{"compound": "β-Si3N4(0001) with NH2 and NH coverages of 6.0 and 6.0 nm⁻²", "system": "band of the Si-N stretch of NH2 bonded to Si (3 modes per cell) at the reacting site before the step N-H* + RuCp2 → N-Ru(C5H5)* + CpH, 1.5 nm² per periodic cell", "method": "r²SCAN+rVV10", "average length of the stretching bonds [Å]": 1.728, "k_∥ (Cartesian, interatomic, along the bond) [eV/Å²]": 20.2}
{"compound": "surface reaction MoOCl_ad → MoO_ad + Cl_ad on Si-terminated Mo3Si(110) in the presence of 11.8 coadsorbed O per nm²", "system": "slab cell with a surface area of 1.35 nm²", "method": "r²SCAN+rVV10//rev-vdW-DF2", "remark": "the same calculation in rev-vdW-DF2 missed its lab check on clean surfaces' barriers; the surface itself rearranges; the layer rearranges into a higher form than its reference, and a lower one may exist; the layer has a lower arrangement that the search missed; the barrier may be too high, as the path starts above the reactants' lowest state", "intrinsic activation energy of the surface step, from the adsorbed reactant [eV]": 1.74}
{"compound": "monoclinic zirconium oxide", "system": "point defect Pt_Zr, total spin moment of 1 μB in the -1 charge state and 0 μB in the -2 charge state, with a metastable structure in the -1 charge state", "method": "hybrid DFT (HSE06)", "remark": "one charge is never the lowest (negative U); the host also self-traps holes; from an extrapolated curve; such barriers missed their lab check, and real ones can be far lower", "classical barrier for hole capture at charge state -2 (configuration-coordinate diagram) [eV]": 0.46}
{"compound": "α-cristobalite SiO2(101) with 4.9 single silanols per nm²", "system": "C atom (in C5H5O3Ru; bonded to H, 2 C and Ru; one of 3 alike) of the adsorbed product of the step O-Ru(C5H5)* + O3 → O-Ru(C5H5O3)* (earlier: RuCp2 binds at O-H and loses Cp as CpH), coverage 0.61 per nm²", "method": "HSE06 ΔSCF on r²SCAN+rVV10 geometries", "remark": "not checked against measurements; the product may have lower forms", "core-level C 1s binding-energy shift (relative to C bonded to H, 2 C and Ru in gaseous RuCp2) [eV]": 0.23}
{"compound": "homogeneous gas-phase protolytic reaction between WOCl4 and CH3CH2OH producing WO(CH3CH2O)Cl3 and HCl", "method": "transition-state theory with Eckart tunneling on PBE0-D3(BJ)//ωB97X-D3(BJ)", "remark": "the same calculation in ωB97M-V missed its lab check on rates; overstated, as the saddle lies below the reactants", "log10(k_∞/cm³ molecule⁻¹ s⁻¹) at 100 °C": -13.5, "log10(k_∞/cm³ molecule⁻¹ s⁻¹) at 200 °C": -13.8, "log10(k_∞/cm³ molecule⁻¹ s⁻¹) at 300 °C": -13.9, "log10(k_∞/cm³ molecule⁻¹ s⁻¹) at 400 °C": -14.0}
{"compound": "HfO2(-111) (monoclinic), bare then modified, O ⟶ 2 Br at 3.1 nm⁻²", "system": "recoil ejection of Hf from the surface, 0 K, 1.31 nm² cell, one trajectory: Hf kicked outward along the normal with 18.24 eV, 5 Hf-O and 2 Hf-Br bonds to the surface, 2.43 Å below the topmost atom", "method": "r²SCAN molecular dynamics", "remark": "may be off, as the trajectory didn't conserve energy well", "potential energy gain after 13.35 fs [eV]": 2.09, "potential energy gain after 24.68 fs [eV]": 4.85, "potential energy gain after 40.73 fs [eV]": 6.74, "potential energy gain after 58.73 fs [eV]": 8.58, "potential energy gain after 85.73 fs [eV]": 11.32, "potential energy gain after 121.73 fs [eV]": 12.28}
{"compound": "antipolar Pbca phase of Hf0.75Zr0.25O2 with Gd substituted on 6.25% of the cation sites and 1.56% of the O sites vacant for charge compensation", "system": "zero stress, one Hf23Zr7Gd2O63 special quasirandom structure (SQS)", "method": "DFT (r2SCAN)", "remark": "not checked against measurements", "relative energy (polar Pca2_1 phase = 0) [meV per formula unit]": -11.8}
{"compound": "a single Au adatom on monolayer 1T-PtS2", "method": "transition-state theory on HSE06//r²SCAN+rVV10 with r²SCAN+rVV10's prefactor", "remark": "the same calculation in r2SCAN+rVV10 missed its lab check on barriers; only a scale, as the barrier is under 3 kT", "Γ_hop per path in the easiest direction at 25 °C [s⁻¹]": 9.2e+10, "Γ_hop per path in the easiest direction at 100 °C [s⁻¹]": 1.4e+11, "Γ_hop per path in the easiest direction at 250 °C [s⁻¹]": 2.3e+11, "Γ_hop per path in the easiest direction at 400 °C [s⁻¹]": 3e+11}
{"compound": "W diffusion along the Σ11 (332)[1-10] symmetric tilt grain boundary in bcc Mo", "method": "DFT (r2SCAN)", "remark": "this method missed its lab check", "W_Mo–V_Mo pair migration barrier along [1-10] [eV]": 1.63, "W_Mo–V_Mo pair migration barrier along [11-3] [eV]": 1.27, "W interstitial(cy) migration barrier along [1-10] [eV]": 1.11, "W interstitial(cy) migration barrier along [11-3] [eV]": 0.85}
{"compound": "bare GaN(10-10)", "system": "gain peak (mostly the antisymmetric deformation of CH3 bonded to N; the higher in wavenumber of 2 such) in the infrared difference spectrum (after less before, reacting groups only, field normal to the surface, 20 cm-1 line width) of the step Hf(NMe2)4 → Hf(NMe2)3* + NMe2*, 1.0 nm² per periodic cell", "method": "r²SCAN+rVV10", "remark": "the product may have lower forms", "ν̃_harm [cm^-1]": 1509}
{"compound": "wurtzite CdS (P63mc) with an Al-for-Cd substitution level of 2.78%, 5.5×10²⁰ per cm³", "system": "periodically arranged neutral impurities, cell dimensions from r2SCAN+rVV10 for the undoped crystal, no spin-orbit interaction", "method": "DFT (r2SCAN)", "remark": "not checked against measurements", "valence-band shift ΔE_v relative to the undoped crystal, aligned at the host cores [eV]": -0.040, "Bloch character retained by the valence band edge [%]": 91, "fraction of the valence band edge state on aluminum [%]": 0.1, "CBM shift upon doping, with host-core alignment [eV]": -0.060, "spectral weight P_Km(k) of the conduction band edge state [%]": 99, "CBM weight on Al [%]": 1.1}
{"compound": "Al(CH3)2Cl* + RuCl4* → Al(CH3)2Cl2* + RuCl3* on RuAl(110) (Al/Ru termination)", "method": "RPBE//rev-vdW-DF2", "remark": "this method puts whole depositions too far uphill; a bond is so stretched that an adsorbate may be little more than its pieces", "reaction energy at infinite separation of the adsorbed species [eV]": 0.85}
{"compound": "reaction Ni(CH2CHCH2)(Cp)* → Ni(cyclo[CCHCHCHCH])(CH2CHCH2)* + H* on Ni-terminated δ-Ni2Si(100) (axes b < a < c) precovered with 7.6 H per nm²", "system": "slab cell with a surface area of 1.05 nm²", "method": "RPBE//rev-vdW-DF2", "remark": "the layer rearranges into a higher form than its reference, and a lower one may exist; DFT didn't follow the whole path; it binds differently on the clean surface", "TS energy shift, covered minus clean surface, gas-referenced [eV]": 1.30}
{"compound": "amorphous In-Zn oxide (In:Zn = 1:2)", "system": "O atom (bonded to 1 In and 3 Zn; 2.66 Å from the defect) at an O vacancy holding one H (charge +1; as H on metal; the missing O was bonded to 1 In and 3 Zn; nearest metals Zn at 1.7 Å, In at 1.9 Å, Zn at 2.2 Å, Zn at 2.7 Å and In at 3.3 Å)", "method": "LAK on r²SCAN geometries", "remark": "such values missed their lab check; a learned potential made the glass", "C_Q(¹⁷O) [MHz]": -3.14}
{"compound": "bare rutile SnO2(110)", "system": "ordered monolayer of the phosphonic acid C4H11O3P (R-PO(OH)2 → RPO3H* + H*, R = butyl, H* on a surface anion)", "method": "optB88-vdW on rev-vdW-DF2 geometries", "remark": "not checked against measurements; sensitive to the slab's thickness; a small difference, which magnifies errors; at one density or more, a proton has passed between the heads, so the equation gives their average form; at one density or more, protons moved, so the layer isn't quite the equation's product", "ΔE_rxn per additional molecule for a coverage change from 2.33 to 3.11 nm⁻² (exothermic if negative) [eV]": -2.4}
{"compound": "Si0.5Ge0.5(100)-(2×1):H (one H per dimer atom)", "system": "etch step (*Ge)(*Si)(*SiH)GeH + H2O(g) → (*Ge)(*SiH)GeH(OH) + *SiH (H2O breaking the Ge-Si back bond), reacting Ge with initial Ge–H 1.54 Å, Ge–Si 2.40 and 2.46 Å and Ge–Ge 2.44 Å, 2.40 Å bond cleaved, 1.22 nm² supercell", "method": "transition-state theory on rev-vdW-DF2//r²SCAN+rVV10", "remark": "r2SCAN+rVV10 missed its lab check on barriers; one random arrangement of the alloy", "log10 reaction rate (s⁻¹ per free site, from gas, 1 Torr, 25 °C)": -22.9, "log10 reaction rate (s⁻¹ per free site, from gas, 1 Torr, 250 °C)": -12.1, "log10 reaction rate (s⁻¹ per free site, from gas, 1 Torr, 600 °C)": -6.2, "decadic logarithm of the barrier-crossing rate constant in s⁻¹ from the adsorbed state at 25 °C": -16.8, "decadic logarithm of the barrier-crossing rate constant in s⁻¹ from the adsorbed state at 250 °C": -4.9}
{"compound": "vacuum-separated Hf0.5Zr0.5O2 (001) slab containing 6 cation layers and constructed from the monoclinic structure (space group P21/c)", "system": "Hf–Zr plane-alternated film, 2×1 periodicity, bare, 1 Sr_Hf and 1 V_O per cell of area 53 Å², dopants in the second cation layer on the lower-vacuum-level side of the undoped film", "method": "r²SCAN+rVV10", "remark": "not checked against measurements; includes a lasting rearrangement of the host", "average effective coordination number of Sr": 6.9, "⟨d_bond⟩ of Sr [Å]": 2.540, "average Bader charge of Sr [e]": 1.62, "closest Sr-to-O-vacancy distance [Å]": 4.02, "average change in bond vectors far from the dopants [Å]": 0.03}
{"compound": "hydroxyl-terminated hexagonal La2O3(0001) with a surface OH density of 10.0 nm⁻²", "system": "band of the symmetric C-H stretch of CH3 bonded to Si (3 modes per cell) at the reacting site after the step O-H* + SiMe3(NMe2) → O-SiMe3* + HNMe2, 1.2 nm² per periodic cell", "method": "rev-vdW-DF2", "remark": "not checked against measurements; one of several forms of this termination; the product may have lower forms", "IR intensity per cell with the field normal to the surface [km/mol]": 2.5}
{"compound": "reaction Hf(MeCp)2* → Hf(cyclo[C(CH2)CHCHCHCH])(MeCp)* + H* on Hf/N-terminated HfN(100)", "method": "r²SCAN+rVV10//rev-vdW-DF2", "remark": "the same calculation in rev-vdW-DF2 missed its lab check; the barrier may be too low, as DFT didn't follow the whole path", "intrinsic activation energy of the surface step, from the adsorbed reactant [eV]": 0.57}
{"compound": "amorphous GaZnO_x (Ga/Zn = 5/1)", "system": "O atom (bonded to 2 Ga and 1 Zn at 1.81 to 2.02 Å), defect-free, melt-quenched sample 8", "method": "DFT (r2SCAN)", "remark": "such values missed their lab check; a learned potential made the glass", "C_Q(¹⁷O) [MHz]": 5.45, "asymmetry η_Q of the quadrupole coupling tensor": 0.27}
{"compound": "hydroxylated (111)-oriented slab of bixbyite Y2O3 with 3.1 bridged OH groups per nm²", "system": "S atom (in CH3O3S; bonded to 3 O and C) of the adsorbed product of the step OH* + MeSO3H → O3SMe* + H2O, at a coverage of 0.52/nm²", "method": "PBEsol ΔSCF on r²SCAN+rVV10 geometries", "remark": "not checked against measurements; the product may have lower forms", "S 2p3/2 BE shift relative to S coordinated to 3 O and one C in methanesulfonic acid (MSA) vapor [eV]": -1.72}
{"compound": "rhombohedral bismuth triselenide", "space_group": "R-3m", "system": "point defect N_i", "method": "hybrid DFT (HSE06)", "remark": "a lower state may be missing; a charge may not be stable; a further charge may be stable; this method missed its lab check", "most positive thermodynamically stable charge state [e]": 3}
{"compound": "surface reaction RhCl(PF3)2(ads) + H(ads) → Rh(PF3)2(ads) + HCl(ads) on Rh(111) bearing 5.1 preadsorbed H per nm²", "system": "slab cell with a surface area of 1.57 nm²", "method": "harmonic transition-state theory on optB88-vdW//rev-vdW-DF2", "remark": "the same calculation in rev-vdW-DF2 missed its lab check on clean surfaces' barriers; it may split as it lands; the barrier may be too low, as DFT didn't follow the whole path; DFT didn't follow the whole path; may be too fast, as any rise to the separated fragments isn't counted", "log10 of the forward rate constant in s⁻¹ at 200 °C, per site at unit coverages": 0.1, "log10 of the forward rate constant in s⁻¹ at 300 °C, per site at unit coverages": 2.7, "log10 of the forward rate constant in s⁻¹ at 400 °C, per site at unit coverages": 4.6}
{"compound": "4H-silicon carbide", "system": "C_Si-Sc_Si complex, lowest-energy configuration for each charge state", "method": "hybrid DFT (HSE06)", "remark": "not checked against measurements", "relaxation volume ΔV_rel of the 0 charge state [Å3]": 4.3, "slope of the defect formation energy versus biaxial strain in the (001) plane (tensile positive) for charge state 0 [meV/%]": -215, "rate of change of the formation energy with uniaxial-stress tensile strain along [100], q = 0, lowest value over orientations [meV/%]": -135, "strain derivative of the defect formation energy for uniaxial stress along [100] (tensile strain positive), charge state 0, maximum over defect orientations [meV/%]": 15}